| Compound | Space group | Functional | Energy separation between the two highest valence bands [eV] |
|---|---|---|---|
| InLa2K3S6 | C2/m | r2SCAN+rVV10 | 0.00 |
| NaCaLaCl6 | P-31c | r2SCAN+rVV10 | 0.00 |